First-principles data

Compound	Symmetry	System	Theory	Remark	Result	experiment
amorphous InGaZnO4	-	O atom (bonded to 1 In and 2 Ga at 1.85 to 2.16 Å), defect-free, quenched sample 1	LAK on r²SCAN geometries	such values missed their lab check; a learned potential made the glass	electric quadrupole coupling constant C_Q of the O-17 nucleus 4.93 MHz	-
zinc oxide ZnO	-	substitutional Pd on the Zn site (Pd(Zn)), spin-polarized, total moment 2 μB at charge state +2 and 3 μB at charge state +1	r²SCAN	a lower electronic state was found; one charge would lose its carrier to a band; such energies were too low in their lab check	E_em for electron capture at q = +2 (vertical, if radiative) 0.37 eV; vertical valence-band-to-defect transition energy, initial charge +2 0.89 eV	-
dissociation of adsorbed cyclo[C(CCH2)CHCH(O)CHCHCH] into cyclo[C(CCH)CHCH(O)CHCHCH]* and H* on Mo(111)	-	-	r²SCAN+rVV10//rev-vdW-DF2	the same calculation in rev-vdW-DF2 missed its lab check	forward activation barrier from the adsorbed reactant 0.37 eV	-
HfZrO4	P-1	As on O's site, an ordered alloy, on the 2i site with 1 Hf + 2 Zr + 1 O neighbours at a mean 2.20 Å	HSE	-	nearest-neighbour As–O distance, charge state +5 1.76 Å; As off-site displacement, q = +5 1.93 Å; nearest-neighbour As–O distance, charge state +3 1.81 Å; As off-site displacement, q = +3 1.35 Å; nearest-neighbour As–O distance, charge state +1 1.98 Å; As off-site displacement, q = +1 1.38 Å	-
electron-attachment-induced fragmentation of vapor-phase AlBrI2 into AlI2⁻ and neutral Br	-	-	CCSD(T)//ωB97X-D3(BJ)	not checked against measurements	minimum energy thermochemically required for the reaction at 0 K 1.46 eV	-
the aqueous cleavage of the Ge-Cl bond of Ge(OH)3-Cl by HF2⁻	-	3 further explicit waters, etchant at 1 mol/L, associative path	LC-ωPBE-D3(BJ)/SMD//B3LYP-D4	this method missed its lab check; the change with temperature is unreliable	log10 of the pseudo-first-order Eyring rate constant per bond in s⁻¹ at 80 °C and 1 mol/L etchant 7.3	-
the gas-phase dissociation InF2 → InF + F	-	-	r²SCAN-D4//ωB97X-D3(BJ)	not checked against measurements	0 K bond dissociation energy 2.76 eV	-
HfO2 in the orthorhombic Pbcn structure with 18.8% Ga on the cation sublattice and 4.69% charge-compensating vacancies on the O sublattice	-	0 GPa, Hf26Ga6O61 quasirandom supercell, single configuration	r²SCAN	not checked against measurements	shortest axis of the pseudocubic unit cell 4.860 Å; second-longest pseudocubic lattice parameter 5.176 Å; longest pseudocubic axis 5.698 Å	-
adsorbed cyclo-C(CH3)(O)CHCHCHCH on the (111) surface of platinum	-	-	RPBE//rev-vdW-DF2	the same calculation in rev-vdW-DF2 missed its lab check	reaction energy to form it from the gases CH4, H2O and H2 8.22 eV	-
gaseous H2NCH2CH2NH2	-	name: ethylenediamine	ωB97X-D3(BJ)	-	shortest C–N bond distance 1.459 Å; longest C–N bond length 1.466 Å; N-H bond distance 1.013 Å; shortest C–H bond distance 1.093 Å; longest C–H bond length 1.104 Å; R_C–C 1.521 Å	-
Si	-	Mn in an interstitial position complexed with substitutional B (Mn(i)–B(Si)), charge 0, spin 2, about Cs symmetry, nucleus: Si with 4 Si at 2.36 to 2.41 Å and 1 Mn at 2.76 Å, 2.76 Å from the atom with the most spin	HSE	-	Voronoi spin population of the atom 0.021 electrons; atomic s spin population ρ_s (PAW sphere) 0.002 electrons; integrated p spin density inside the atomic PAW sphere 0.009 electrons; d-orbital spin population in the atom's PAW sphere 0.001 electrons	-
third intermediate in the aqueous cleavage of the Si-N bond of Si(NH2)(OH)2-NHSiH3 (a cluster model of silicon nitride) by water (helped by H3PO4)	-	3 further explicit waters, etchant at 1 mol/L, associative path; at this point: adduct	ωB97M-V/SMD//B3LYP-D4	-	WBI(Si–N_leaving) 0.42; net atomic charge of the silicon centre from intrinsic atomic orbitals 1.84 e; leaving N atom charge (IAO) -0.93 e	-
Ru	P6_3/mmc	(11-28) face, unreconstructed (0001) vicinal	LDA on rescaled PBEsol geometries	not checked against measurements	vacuum work function 4.84 eV	Ru (hcp, P63/mmc): work function = 4.71 eV (298 K)
gaseous GaCl2(AsH3)⁻	-	singlet, anion of: (arsine)dichlorogallium	ωB97X-D3(BJ)	-	zero-point vibrational energy (ZPVE) 0.690 eV; lowest harmonic frequency 46 cm⁻¹; highest vibrational frequency in the harmonic approximation 2326 cm⁻¹	-
H-covered Si(110)	-	neutral Pb atom on Si's site, 1.25 nm² cell	rev-vdW-DF2//r²SCAN+rVV10	r2SCAN+rVV10 missed its lab check	surface segregation energy referenced to layer 6, negative if favored 0.06 eV; E_seg (layer 6 → layer 2), negative if favorable -0.16 eV; 6th-to-3rd-layer segregation energy, negative when segregation is favoured -0.04 eV; layer-6-to-layer-4 segregation energy, negative values favour segregation -0.02 eV	-
interstitial C near the interface of SiO2 with the polar 4H-SiC faces, (0001) and (000-1)	-	0.9 Å into the amorphous SiO2 from interface 1, the Si face, (0001), of 4H-SiC against SiO2, bonded to 1 C + 1 O + 1 Si at charge +2, bonded to 1 C + 2 Si at charge -2	HISS	one site in one model; the defect moves or rebonds away from this site; the same calculation in HSE06 missed its lab check	(+2/+1) charge transition level above the VBM of 4H-SiC 1.16 eV; (+1/0) charge transition level above the VBM of 4H-SiC 1.97 eV; (0/-1) charge transition level above the VBM of 4H-SiC 2.75 eV; (-1/-2) charge transition level above the VBM of 4H-SiC 3.62 eV	-
the reaction TiCpCl3(g) + 21/4 SiH3Cl(g) → TiSi2(s) + CpH(g) + 7/4 SiHCl3(g) + 3/2 SiCl2(g) + 13/2 H2(g)	-	-	optB88-vdW//rev-vdW-DF2	this method missed its lab check, putting depositions too far uphill	reaction energy without zero-point or thermal corrections 2.77 eV; ΔG at 200 °C with each gas at 1 bar 0.17 eV; ΔG at 300 °C with each gas at 1 bar -0.32 eV; ΔG at 400 °C with each gas at 1 bar -0.81 eV	-
Li single atom + 2 V_S2 (adjacent columns) in free-standing 1H-WS2 monolayer	-	-	rev-vdW-DF2 on r²SCAN+rVV10 geometries	the same calculation in r2SCAN+rVV10 missed its lab check; the top is a crossing of two electronic states	transition-state energy for penetration relative to the free atom 0.67 eV; relative energy of the pass-through transition state (zero: adatom on pristine sheet) 1.96 eV	-
solid C2H6Cl3NOSi (SMILES CN(C)O[Si](Cl)(Cl)Cl)	-	molecular crystal in the P21/c structure, primitive cell of 8 formula units	r²SCAN+rVV10//rev-vdW-DF2	the same calculation in rev-vdW-DF2 missed its lab check on differences between like compounds	sublimation energy excluding zero-point and thermal contributions 67.7 kJ/mol; enthalpy of sublimation at 298 K, estimated as the static sublimation energy minus 2RT 62.7 kJ/mol	-
cross-layer V_Se–V_Se divacancy in free-standing monolayer 1T-HfSe2	-	-	HSE	a shallow level, mostly set by the cell's size; depends on the cell's size; such values missed their lab check	(2+/1+) charge transition level above the VBM 0.86 eV; (2+/1+) charge transition level below the CBM 0.50 eV; vacuum-referenced (+2/+1) charge transition level -5.27 eV; (1+/0) charge transition level above the VBM 1.16 eV; (1+/0) charge transition level below the CBM 0.20 eV; vacuum-referenced (+1/0) charge transition level -4.98 eV	-
Sb(OEt)3 adsorbed on hydroxylated α-Al2O3(0001), with 15.3 bridging OH per nm²	-	coverage 0.73 per nm², intact	r²SCAN+rVV10	not checked against measurements	electronic adsorption energy ΔE_ads, exothermic negative -1.40 eV	-
amorphous oxide with a metal composition of In:Ga:Zn = 2:2:1	-	O atom (bonded to 2 In, 1 Ga and 1 Zn at 1.94 to 2.34 Å), non-defective cell, melt-quench realization 1	HSE06 on r²SCAN geometries	such values missed their lab check; a learned potential made the glass; the sign means little, as η is near 1	electric quadrupole coupling constant C_Q of the O-17 nucleus 3.69 MHz	-
t-HfO2 (101) slab in vacuum (P42/nmc, 3 cation layers)	-	orientation given for a 3.6 × 3.6 × 5.2 Å bulk cell, each surface carrying 4 adsorbed H2O per 45 Å²	one-shot HSE06 on r²SCAN+rVV10 orbitals and geometries	not checked against measurements; it may have no barrier to the lower form; sensitive to the arrangement of H; only metastable; the k-mesh can miss a band edge	mean ionization potential (IP) of the top and bottom surfaces 6.55 eV; electron affinity χ (two-surface average) 0.98 eV; theoretical band-gap energy (counting any surface states) 5.56 eV	-
aqueous-phase Si–O bond scission in the SiO2 cluster model SiF3-OSiH3 by HF in the presence of HCl	-	reactants plus 3 explicit H2O, preformed etchant complex conc. 1 M, associative mechanism	ωB97M-V/SMD//B3LYP-D4	this method missed its lab check	complexation free energy at 25 °C (reactant complex minus separated reactants) 23.2 kJ/mol; activation free energy ΔG‡ from the isolated reactants to TS1 at 25 °C (H transfer with formation of the Si-F bond) 35.3 kJ/mol; Gibbs free energy of the first intermediate (adduct) relative to the separated reactants at 25 °C 21.3 kJ/mol; free energy of intermediate 2 (an adduct) with respect to the isolated reactants at 25 °C 32.3 kJ/mol; Gibbs energy of the third reaction intermediate (adduct) minus the summed Gibbs energies of the individual reactants at 25 °C 13.5 kJ/mol; G_rel of TS4 (Si-O scission, H transfer, T = 25 °C, isolated reactants as zero) 39.9 kJ/mol	-